Simulation summary

r2SCAN+rVV10 with HSE06 band edges run on Fm-3m YSb(100) on Fm-3m GeTe(100) (remark: this method failed a lab check: a barrier's change between two metals on one substrate) finished: Schottky barrier Φn = 0.391 eV, Schottky barrier Φp = -0.109 eV
r2SCAN with hybrid band edges run on amorphous GaTaO4 in contact with GaN (remark: a learned potential made the glass; this method failed a lab check: barrier for electrons) finished: conduction band offset (insulator relative to the semiconductor) = 1.71 eV
r2SCAN+rVV10 with HSE06 band edges run on Fm-3m YP(100) on R3m MoS2(0001) (remark: this method failed a lab check: a barrier's change between two metals on one substrate) finished: Schottky barrier Φn = 0.298 eV, Schottky barrier Φp = 1.11 eV
r2SCAN+rVV10 with HSE06 band edges run on P4/mmm TaRu(110) on C2/m In2Ge2O7(111) (remark: this method failed a lab check: a barrier's change between two metals on one substrate) finished: Schottky barrier Φn = -0.123 eV, Schottky barrier Φp = 4.00 eV
r2SCAN with HSE06 band edges run on Dy on GaP(110) (remark: this method failed a lab check: a barrier's change between two contacts on one III–V crystal; this method failed a lab check: a barrier's change between two nitrides or other such compounds on Si or Ge; 4f levels left out) finished: Schottky barrier Φn = 1.29 eV, Schottky barrier Φp = 0.948 eV
r2SCAN+rVV10 with HSE06 band edges run on Pm-3m TbMg(100) on F-43m ZnS(100), fit 2 (remark: this method failed a lab check: a barrier's change between two metals on one substrate; 4f levels left out) finished: Schottky barrier Φn = 1.05 eV, Schottky barrier Φp = 2.35 eV
r2SCAN+rVV10 with HSE06 band edges run on monolayer GaTe/TiS2 interface (remark: this method failed a lab check: a barrier's change between two contacts, against spectra) finished: Schottky barrier Φn = 1.78 eV, Schottky barrier Φp = 0.344 eV
r2SCAN with HSE06 band edges run on AuAl2 on InP(001) (remark: this method failed a lab check: a barrier's change between two contacts on one III–V crystal; this method failed a lab check: a barrier's change between two nitrides or other such compounds on Si or Ge) finished: Schottky barrier Φn = 0.401 eV, Schottky barrier Φp = 0.936 eV
r2SCAN with HSE06 band edges run on CaSi/Si(110) contact finished: Schottky barrier Φn = 0.530 eV, Schottky barrier Φp = 0.589 eV
r2SCAN+rVV10 with HSE06 band edges run on P4/mmm CoPt(101) on P63/mmc SrAgP(10-10) (remark: this method failed a lab check: a barrier's change between two metals on one substrate) finished: Schottky barrier Φn = 1.00 eV, Schottky barrier Φp = -0.0615 eV
r2SCAN+rVV10 with HSE06 band edges run on Im-3m Ta(100) on Pbam Pb3O4(100) (remark: this method failed a lab check: a barrier's change between two metals on one substrate) finished: Schottky barrier Φn = 0.265 eV, Schottky barrier Φp = 1.48 eV
r2SCAN+rVV10 with HSE06 band edges run on monolayer MoS2/graphite interface (remark: this method failed a lab check: a barrier's change between two contacts, against spectra) finished: Schottky barrier Φn = 0.356 eV, Schottky barrier Φp = 1.72 eV
r2SCAN+rVV10 with HSE06 band edges run on Pnma Ru2Si(010) on P42/nmc HfO2(100) (remark: this method failed a lab check: a barrier's change between two metals on one substrate) finished: Schottky barrier Φn = 2.54 eV, Schottky barrier Φp = 3.76 eV
r2SCAN+rVV10 with HSE06 band edges run on P4/mmm MnPt(001) on F-43m InP(110) (remark: this method failed a lab check: a barrier's change between two metals on one substrate) finished: Schottky barrier Φn = 0.236 eV, Schottky barrier Φp = 1.15 eV
r2SCAN+rVV10 with HSE06 band edges run on monolayer SnS2/IrO2(110) interface (remark: this method failed a lab check: a barrier's change between two contacts, against spectra) finished: Schottky barrier Φn = 0.927 eV, Schottky barrier Φp = 1.54 eV
r2SCAN+rVV10 with HSE06 band edges run on Im-3m Nb(110) on Pc Ag2ZnSiO4(010) (remark: this method failed a lab check: a barrier's change between two metals on one substrate) finished: Schottky barrier Φn = 0.0616 eV, Schottky barrier Φp = 2.12 eV